Calculated properties

PBE run on BaReO3 [Pm-3m] finished: volume = 13 Å³/atom